DFT results

formula, case, functional, remark, d(Ru–C) at the transition state for the bond being cleaved [Å], TS imaginary mode frequency with a frozen slab (absolute value) [cm-1], net charge on the adsorbate at the saddle point (Bader partitioning) [e], change in forward activation energy on including zero-point energy [eV]
RuO(CH2CHCH2)* dissociation into RuO* and CH2CHCH2* on Ru(0001), -, rev-vdW-DF2, -, 3.55, 23, -0.83, -0.03
the reaction Ru(tmm)(CO)3* → Ru(tmm)(CO)2* + CO* on Al-terminated RuAl(100), tmm: trimethylenemethane, rev-vdW-DF2, DFT didn't follow the whole path, 2.58, 38, -3.19, -0.04